Computed values

* one K atom on a free-standing trigonal-prismatic (1H) MoS₂ monolayer lacking one S atom in the upper face and the S atom directly beneath it: r2SCAN+rVV10 (remark: this method missed its lab check) binding energy (at its deepest site, against the free atom, positive if bound) 2.97 eV, energy relative to the free atom (at the transition state for passing through) 4.82 eV, energy relative to bulk K (at its deepest site) -2.05 eV, energy relative to bulk K (at the transition state for passing through) 5.74 eV, energy relative to an adatom on the pristine sheet (at its deepest site) -1.03 eV, energy relative to an adatom on the pristine sheet (at the transition state for passing through) 6.76 eV
* reaction NiCl₂(C₂H₄)(g) → NiCl(C₂H₄)(g) + Cl(g): r2SCAN-D4//ωB97X-D3(BJ) (remark: not checked against measurements) bond dissociation energy at 0 K 2.71 eV
* clean Si(111)-2×2 with adatoms, band of the twist of SiH2 bonded to two Si (mixed with the rock of SiH3 bonded to Si; one mode per cell) at the reacting site after the step Si2H6(g) → Si2H5* + H* (at an adatom and the nearest rest atom (bare Si and bare Si)), cell area 1.5 nm²: r2SCAN+rVV10 (remark: the product may have lower forms) harmonic wavenumber 672 cm-1, harmonic wavenumber with D in place of H 493 cm-1
* strontium interstitial in hydrogenated SiCN glass, 39 at.% hydrogen, 0 charge state, average over supercells: r²SCAN (remark: the glass is a bond-switching model) Bader charge of Sr (at the transition state of migration) 1.59 e, net spin moment (at the transition state of migration) 0 μB, distance from Sr to its nearest atom (at the transition state of migration) 2.20 Å, strain energy of the glass (at the transition state of migration) 5.42 eV
* elementary step CH₃C* + * → CH₂C* + H* on Rh(111): harmonic transition-state theory on r2SCAN+rVV10//rev-vdW-DF2 (remark: the same calculation in rev-vdW-DF2 missed its lab check on barriers; the slab's lower magnetic state isn't used) log10 of the forward rate constant in s⁻¹ (200 °C) 5.0, log10 of the forward rate constant in s⁻¹ (300 °C) 6.4, log10 of the forward rate constant in s⁻¹ (400 °C) 7.3, log10 of the backward rate constant in s⁻¹ (300 °C, per site at unit coverages) 7.1
* the reaction SiCl3CH3* → CH3* + SiCl3* on Si-terminated IrSi(011) (axes b < a < c): RPBE//rev-vdW-DF2 (remark: only an estimate, as no saddle converged; the reactant is unbound in this method, so this means little) activation barrier from the adsorbed reactant 1.64 eV
* monoclinic ZrO2 (P21/c), interstitial Cu: DD-RSH-CAM (remark: a lower state may be missing; this method missed its lab check on levels) zero phonon line (hole capture at charge +1) 3.89 eV, relaxation energy (hole capture at charge +1) 1.95 eV, mean phonon energy (hole capture at charge +1) 47 meV, classical barrier to nonradiative capture (hole capture at charge +1) 0.48 eV, emission peak if radiative (hole capture at charge +1) 1.94 eV, emission width at 300 K (hole capture at charge +1) 0.84 eV
* perovskite BaSnO3, (001) film at -3% biaxial strain, space group I4/mcm, pseudocubic axes a ≤ b: PBEsol on r2SCAN+rVV10 geometries (remark: not checked against measurements) mean Born effective charge of O along a -2.38 e, mean Born effective charge of O along b -2.38 e, mean Born effective charge of O along c -2.43 e
* hexafluoroacetylacetone (enol) adsorbed on bare anatase TiO2(101), coverage 0.86 × 10¹⁴ cm⁻², molecular state: r2SCAN+rVV10 (remark: at best metastable, as a reacted form is lower in r2SCAN+rVV10) shortest bond from adsorbate F to surface Ti 2.49 Å, shortest bond from adsorbate O to surface Ti 1.93 Å, shortest bond from adsorbate C to surface O 1.43 Å, largest change in C-C bond length on adsorption 0.141 Å, largest change in C-O bond length on adsorption 0.093 Å, largest change in C-F bond length on adsorption 0.070 Å
* oxygen interstitial (O_i) in amorphous Ga-Zn oxide with Ga:Zn = 1:1, at a site where it rests at charge 0 as a peroxide ion, with O bonded to Zn at 2.02 Å, Ga at 2.04 Å, Zn at 2.25 Å, and O bonded to Zn at 1.99 Å, Zn at 2.02 Å: HISS (remark: a learned potential made the glass; not checked against measurements, and a related check on crystals missed; one site in one model) transition level below conduction band (0/-2) 1.88 eV, transition level above valence band (0/-2) 2.21 eV
* gaseous IrCp(CO)(CNMe), name: carbonyl(cyclopentadienyl)(methyl isocyanide)iridium: ωB97M-V//ωB97X-D3(BJ) (remark: not checked against measurements) vertical ionization energy 6.74 eV, adiabatic ionization energy 6.45 eV
* single O-for-S substitution at an inner site of unsupported monolayer TiS₃: r2SCAN+rVV10 (remark: not checked against measurements) formation energy when neutral (from O2 gas and α-S) -1.57 eV